{"formula": "In2Si2O7 (indium disilicate)", "sg": "C2/m", "xc": "DFT-PBEsol", "⟨d_NN⟩ (In site, 5-fold coordination) [Å]": 2.161}